Crystal & Case & Functional & Remark & Result \\
\hline
H-covered Si(110) with one adatom bound to each topmost Si & etch step H2O2(g) → H2O (near the surface, with no covalent bond to it) + O (on the site's own Si and its neighbour H), with the surface's Si-H parted (the first reaction of H2O2 near the Si-Si back bond of (*Si)(*SiH)2SiH), 1.25 nm² cell & HSE06-D3(BJ)//r2SCAN+rVV10 with a CCSD(T) cluster correction & not checked against measurements & adsorption energy before reaction (negative if bound) -0.17 eV; reaction energy (from the separated reactants to the product) -4.52 eV \\
the reaction AlCl4* → AlCl3* + Cl* on Al-terminated D023-ZrAl3(110) & - & rev-vdW-DF2 & this method missed its lab check; no saddle was found on the path & energy of the proposed path's top above the adsorbed reactant 0.00 eV \\
cleavage of MoF$_{5}$* into MoF$_{4}$* + F* on a tetragonal MoSi$_{2}$(112) slab terminated by Si and pre-covered by 3.2 N(CH$_{3}$)$_{2}$ per nm² & 1.24 nm² cell & optB88-vdW//rev-vdW-DF2 & the same calculation in rev-vdW-DF2 missed its lab check on clean surfaces' barriers; no saddle, as the path falls straight to the products; further bonds break past the saddle & energy of the proposed path's top relative to the gas-phase reactant -2.72 eV \\
3C-SiC & point defect Mg$_{Si}$, 3C polytype, charge 0, spin 1, about C3v symmetry, nucleus: C with 4 Si at 1.88 to 1.89 Å, 2.92 Å from the atom with the most spin, mean of 6 alike & DFT-HSE06 & - & principal ¹³C hyperfine value (smallest in size) 2.49 MHz; principal ¹³C hyperfine value (middle in size) 2.57 MHz; principal ¹³C hyperfine value (largest in size) 10.6 MHz; core-polarization part of the isotropic ¹³C hyperfine coupling -2.88 MHz \\
O vacancy in monoclinic HfO$_{2}$(010) stack with TiN(001) electrodes and 7.5 extra O per nm² & 9.6 Å from the electrode's outer plane at interface 1, in the monoclinic HfO2, at a site bonded to 4 Hf, 9.4×10¹³ per cm² & LAK & one site in one model; not checked against measurements & formation energy at the electrode's Fermi level (against O2 molecules) 6.58 eV; scavenging energy to move this site's O into the electrode (negative if favourable) (on an inner site of the electrode's N, which is pushed towards the interface or into it) 6.00 eV; scavenging energy to move this site's O into the electrode (negative if favourable) (in a vacancy of N that the electrode already has) 1.39 eV; energy to move this site's O to the nearer interface (negative if favourable) 4.32 eV \\
pair of Pt(111) electrodes separated by amorphous HfO$_{2}$ & added O atom (bonded to 4 Pt at 2.00 to 2.07 Å; 2.9 Å into the electrode from the electrode's outer plane) at interstitial O (2.9 Å into the electrode from the electrode's outer plane) in a stack & PBEsol ΔSCF on r2SCAN geometries & atoms' shifts narrowly missed their lab check; one small model of the interface; the stack has a lower, rebuilt form; includes a wider rearrangement of the stack; the shift's zero is unsure by a few tenths of an eV; includes this model's interface dipole & core-level O 1s binding-energy shift (relative to the mean line 3 to 5.5 Å from the metal in the amorphous HfO2 without the defect) 1.50 eV; initial-state part of the O 1s shift (relative to the mean line 3 to 5.5 Å from the metal in the amorphous HfO2 without the defect) 3.29 eV; final-state (screening) part of the O 1s shift (relative to the mean line 3 to 5.5 Å from the metal in the amorphous HfO2 without the defect) -1.79 eV \\
amorphous oxide with a metal composition of In:Ga:Zn = 1:2:1 & Ga atom (bonded to 4 O; 2.46 Å from the defect) at interstitial H (charge +1; as a hydroxyl; nearest metals Ga at 2.5 Å, Zn at 2.5 Å, Zn at 2.6 Å, In at 2.8 Å and Ga at 3.0 Å) & HSE06 on r2SCAN geometries & such values missed their lab check; a learned potential made the glass & quadrupole coupling C_Q of ⁷¹Ga 18.0 MHz \\
ZnO(0001) (wurtzite, hydroxylated, 5.6 bridging OH/nm²) & surface O atom (bonded to Zn, and to Si of the adsorbate; accepting an H bond from O; 0.6 Å above the adsorbate-free surface's top heavy atom) beside reacted SiH2Cl2 (split into ClH2Si (on O) and Cl (on Zn)), coverage 0.92 per nm² & r2SCAN on r2SCAN+rVV10 geometries & the slab has an unscreened polarization field; other products may be lower & Bader charge of O (ground state) -1.50 e; Bader charge of O (with the core hole, counting its charge) -0.87 e \\
amorphous In-Ga-Zn oxide (In:Ga:Zn = 10:1:1) & O atom (of a hydroxyl; neighbours In at 2.14 Å (which has 6 O), In at 2.20 Å (5 O), In at 2.39 Å (6 O); H at 0.974 Å; 0.97 Å from the defect) at an O vacancy holding two H (charge +2; as one H on metal and a hydroxyl; the missing O was bonded to 2 In and 1 Ga; nearest metals Ga at 1.8 Å, In at 2.0 Å, In at 2.3 Å, In at 3.2 Å and In at 3.5 Å) & LAK ΔSCF on r2SCAN geometries & a learned potential made the glass; without the cell's charged background, about 0.2 eV higher per unit of positive charge & core-level O 1s binding-energy shift (relative to its element's mean in the defect-free film) 1.93 eV \\
adsorbate-free β-Ga$_{2}$O$_{3}$(010) & reaction TiCl4 → TiCl3* + Cl* (dissociative adsorption), 1.37 nm² cell & HSE06-D3(BJ)//r2SCAN+rVV10 & not checked against measurements; other bonds change too & reaction energy (from the separated reactants to the product) -4.13 eV \\
the reaction H2* → 2 H* on Al-terminated θ-CuAl2(001) precovered with 4.8 N(CH3)2 per nm² & 1.46 nm² cell & RPBE//rev-vdW-DF2 & the surface itself rearranges; the search may have missed a lower arrangement of the layer & activation barrier from the adsorbed reactant 1.21 eV; reverse activation barrier from the separately adsorbed products 0.88 eV; energy of the transition state relative to the gas-phase reactant 1.22 eV; energy of the transition state less that on the clean surface, both relative to the gas 0.48 eV \\
alpha-Al$_{2}$O$_{3}$ & point defect Mo$_{Al}$, charge +1, spin 1, about C1 symmetry & DD-PBE0 on HSE06 geometries & - & net spin on all the Al atoms 0.04 electrons; net spin on all the Mo atoms 1.59 electrons; net spin on all the O atoms 0.37 electrons \\
A-type La$_{2}$O$_{3}$ & Zr$_{La}$–V$_{O}$, charge -2, spin 3/2, on the O site with 4 La at a mean 2.39 Å, about C3v symmetry, nucleus: La with 7 O at 2.36 to 2.79 Å, 3.7 Å from the atom with the most spin & PBEsol on HSE06 geometries & hardly checked against measurements for such a metal; the orbital term is left out, and may be large; the isotropic part lacks core polarization & isotropic ¹³⁹La hyperfine coupling a 52.1 MHz; axial ¹³⁹La hyperfine coupling b (A∥ = a + 2b) 6.13 MHz \\
cubic diamond (C) & B$_{C}$–O$_{C}$, in its lowest form at each charge & DD-r2SCAN & - & lowest principal value of the elastic dipole (positive if it expands the crystal) (charge +1, Fermi level at the valence band top) 6.4 eV; middle principal value of the elastic dipole (positive if it expands the crystal) (charge +1, Fermi level at the valence band top) 9.1 eV; highest principal value of the elastic dipole (positive if it expands the crystal) (charge +1, Fermi level at the valence band top) 9.1 eV \\
gadolinium-doped HfO$_{2}$ in the polar Pca2_1 phase, Gd on 6.25% of cation sites with compensating V_O on 1.56% of O sites & (111) film at -2% biaxial strain, one quasi-random Hf30Gd2O63 cell, uniform polarization reversal through the tetragonal structure & HSE06 on r2SCAN+rVV10 geometries & not checked against measurements & switching barrier 49.4 meV per formula unit \\
HCOOH* + I* → HCOO* + HI* on Mo(110) (5.3 I/nm² precoverage) & 1.12 nm² cell & RPBE//rev-vdW-DF2 & not checked against measurements; the layer rearranges into a higher form than its reference, and a lower one may exist & reaction energy (each species adsorbed separately) 0.39 eV \\
reaction SiH$_{4}$* + I* → SiH$_{3}$* + HI* on Si-terminated NbSi$_{2}$(10-12) precovered with 5.2 I per nm² & 1.53 nm² cell & RPBE//rev-vdW-DF2 & the layer rearranges into a higher form than its reference, and a lower one may exist; an adsorbed state may be short-lived; the barrier may be too high, as the path starts above the reactants' lowest state & reverse activation barrier from the separately adsorbed products 1.90 eV \\
one Br atom on defective freestanding ML 1H-MoS$_{2}$ (single S vacancy in the top plane) & at the transition state for passing through & HSE06-D3(BJ) on r2SCAN+rVV10 geometries & bonds of the sheet break open & net spin moment 1 μB; size of the largest atomic moment that opposes the main one (in its PAW sphere) 0.61 μB; size of the largest atomic moment (in its PAW sphere) 0.83 μB; calculated gap between the filled and empty levels at Γ (in a periodic sheet of 80 atoms) 0.76 eV \\
OH-terminated amorphous InGaZnO$_{4}$ (6.9 OH nm⁻²) & band of the torsion of OH bonded to Ga (one mode per cell) at the reacting site after the step O-H* + O-AlMe2* → (O)2AlMe* + CH4 (earlier: AlMe3 monomer binds at O-H and loses Me as CH4), 1.2 nm² cell & DFT-PBEsol & not checked against measurements; one small patch, and a learned potential made the glass; another conformer than in r2SCAN+rVV10; the product may have lower forms; rough, from few k-points & infrared intensity (per cell, summed over both in-plane directions) 59 km/mol \\
Co substituting for Mo adjacent to V_Te in free-standing monolayer 2H-MoTe$_{2}$ & - & DFT-HSE06 & a charge is only barely stable & highest stable charge 1 e; lowest stable charge -2 e \\
reaction Hf(N(CH3)2)4(g) + 1/3 Si3H8(g) → HfSi(s) + 4 CH3NCH2(g) + 10/3 H2(g) & - & optB88-vdW//rev-vdW-DF2 & this method missed its lab check, putting depositions too far uphill & electronic reaction energy 5.11 eV; reaction free energy with each gas at 1 bar (200 °C) 0.64 eV; reaction free energy with each gas at 1 bar (300 °C) -0.14 eV; reaction free energy with each gas at 1 bar (400 °C) -0.93 eV \\
non-crystalline Si$_{2}$N$_{2}$O with 1.7 NH$_{2}$, 3.4 OH and 3.4 NH terminations per nm² & Hf atom (bonded to 4 Cl, and to 2 N of the surface) of intact adsorbed HfCl4, coverage 0.85 per nm² & r2SCAN ΔSCF on r2SCAN+rVV10 geometries & its lab check passed, but had no case like this; one small patch, and a learned potential made the glass; the surface is metastable, as it has a lower form; its calibration, in a metal, may not carry over; less sure for a transition metal in a compound & core-level Hf 4f7/2 binding energy (from the vacuum level of the adsorbate-free surface, calibrated to one measured line) 22.26 eV \\
amorphous Si$_{3}$N$_{4}$ slab bearing 4.3 NH$_{2}$ and 4.3 NH per square nanometer of surface & etch step (*N)3SiF + HF(g) + HF(g) → (*N)2SiF2 + *NH + HF(g) (HF breaking the Si-N back bond, with a second HF as the proton's relay), at the Si that starts bonded to F at 1.61, N at 1.74, N at 1.74 and N at 1.75 Å, whose 1.74 Å bond breaks, 1.16 nm² cell & r2SCAN+rVV10 & this method missed its lab check on barriers; a barrierless path may exist; a higher saddle may lie on the way; a lower path may exist; its edge-sharing tetrahedra may be unusually reactive; one patch of a glass that a learned potential made; one site of one small amorphous model; the surface is metastable, as it has a lower form & transition-state energy (relative to the separated reactants) 0.37 eV; reverse barrier (from the adsorbed products) 2.05 eV \\
reaction Hf(N(CH3)2)4(NH3)* → Hf(N(CH3)2)3(NH3)* + N(CH3)2* on Hf/N-terminated HfN(100) & - & RPBE//rev-vdW-DF2 & this method puts whole depositions too far uphill & reaction energy (each species adsorbed separately) -0.69 eV \\